According to RPBE, a substitutional bismuth impurity at the Σ5 (310)[001] symmetric tilt grain boundary in face-centered cubic copper (40-site bicrystal, 3.6 Å wide at its narrowest, GBs every 12 Å, one Bi atom per 0.20 nm² of GB, strained along the GB normal at 0 K with lateral lattice constants fixed, ε = 0 at the pristine bicrystal length, positive = tensile) (remark: not fully relaxed) has a normal stress under 24% tensile strain of 6.2 GPa and a normal stress under 27% tensile strain of 6.3 GPa.